Computed values

A surface Ta atom (bonded to 3 N, and to Mo of the adsorbate; level with the adsorbate-free surface's top heavy atom) beside reacted MoCl5 (split into Cl2Mo (on Ta) and 3 × Cl (on Ta)) on bare θ-TaN(0001), ending in Ta (θ = 1.12 nm⁻²) was studied in r²SCAN ΔSCF on r²SCAN+rVV10 geometries (remark: its lab check passed, but had no case like this; the surface is metastable, as it has a lower form; its calibration, in a metal, may not carry over; other products may be lower), where its Ta 4f7/2 core-level binding energy (CLBE, Fermi-level reference, aligned to one measured peak) equals 22.25 eV.
A surface Ta atom (bonded to 10 Ta, and to B of the adsorbate; level with the adsorbate-free surface's top heavy atom) beside the adsorbed product of the step BH3 → BH2* + H* on bare (110)-oriented tantalum surface (θ = 0.81 nm⁻²) was studied in r²SCAN ΔSCF on r²SCAN+rVV10 geometries (remark: its lab check passed, but had no case like this; the product may have lower forms), where its Ta 4f7/2 core-level binding energy (CLBE, Fermi-level reference, aligned to one measured peak) equals 22.04 eV, its XPS chemical shift of Ta 4f7/2 from the substrate component equals 0.47 eV, its Ta 4f7/2 BE shift from the substrate line (initial-state part only) equals 0.61 eV and its final-state (screening) contribution to the Ta 4f7/2 binding energy shift from the substrate line equals -0.14 eV.